First-principles data

dielectric-dependent PBE0 run on interface between Mg0.5Si0.5O0.91N0.39 and 4H-SiC (remark: a learned potential made the glass) finished: calculated insulator band gap = 5.694 eV
dielectric-dependent PBE0 run on interface between Ti0.6Zr0.4O1.22N0.52 and 4H-SiC (remark: a learned potential made the glass) finished: calculated insulator band gap = 3.256 eV